Calculated properties

PET-OMat-S (machine-learned potential) gives monoclinic Ag2CdSnSTe3 (Cc) an energy of formation of -0.25 eV per atom.
r2SCAN meta-GGA predicts that ZnCdTe2 (R3m) has an energy of formation of -0.54 eV per atom.
RPA@r2SCAN gives trigonal MgAl2GeO6 (P-3m1) an energy of formation of -2.72 eV per atom.
GGA-PBEsol predicts that cubic RaSrCaFeO6 (F-43m) has an energy of formation of -2.18 eV per atom.
HSE06 hybrid DFT predicts that Nb3Ni2AgAl15 (Cm) has an energy of formation of -0.16 eV per atom.
SevenNet-l3i5 (machine-learned potential) predicts that ScRhGa (Pnma) has an energy of formation of -0.88 eV per atom.
rev-vdW-DF2 predicts that rhombohedral CaSbS3 (R-3) has an energy of formation of -0.92 eV per atom.
r2SCAN meta-GGA predicts that B2 titanium nickelide has an energy of formation of -0.33 eV per atom. Measurements on it find a formation enthalpy of -15.9 kcal/mol (CsCl type, 298 K).
DFT-LDA gives Sr4Zr3O10 (I4/mmm) (remark: doubtful: it includes the strain energy of another functional's geometry) an energy of formation of -3.67 eV per atom.
GGA-PBEsol predicts that trigonal Pb3Cd3S2Se4 (P-3m1) has an energy of formation of -0.51 eV per atom.
HSE06 hybrid DFT gives trigonal BaPbAu2As2 (P-3m1) (remark: doubtful: it includes the strain energy of another functional's geometry) an energy of formation of -0.56 eV per atom.
r2SCAN meta-GGA gives La3CoInS7 (P63) (spins ferromagnetic) (remark: doubtful: it includes the strain energy of another functional's geometry) an energy of formation of -1.77 eV per atom.
PET-OMat-S (machine-learned potential) gives tetragonal AgGa2PSe2 (I-4m2) an energy of formation of -0.42 eV per atom.
GGA-PBEsol gives rhombohedral Ca3CdO4 (R-3m) an energy of formation of -2.58 eV per atom.
rev-vdW-DF2 predicts that C6H8P2O4S (P21/m) (remark: doubtful: it includes the strain energy of another functional's geometry) has an energy of formation of -0.30 eV per atom.
GGA-PBEsol predicts that CsGaCl3 (Fm-3m) has an energy of formation of -1.50 eV per atom.
HSE06 hybrid DFT gives tetragonal TaW4Mo4 (I4/mmm) an energy of formation of -0.08 eV per atom.
r2SCAN meta-GGA predicts that rhombohedral Cd5Zn3Se6Te2 (R3m) has an energy of formation of -0.69 eV per atom.
r2SCAN meta-GGA predicts that rhombohedral MnTiBr6 (R-3) has an energy of formation of -1.38 eV per atom.
mBEEF gives tetragonal Ba2Cd4InSi3 (P-4m2) an energy of formation of -0.23 eV per atom.
PET-OMat-S (machine-learned potential) predicts that tetragonal FeV2Si2 (P4/mbm) (remark: doubtful: it relaxed to a cell whose proportions differ from the given one's by over 8%) has an energy of formation of -0.43 eV per atom.
SG4 predicts that tetragonal WIn8 (I4/mmm) has an energy of formation of 0.31 eV per atom.
r2SCAN+rVV10 predicts that tetragonal Ta4AlW5 (P4/mmm) has an energy of formation of -0.03 eV per atom.
rVV10 predicts that tetragonal TiFe2Al (P4/mmm) has an energy of formation of -0.44 eV per atom.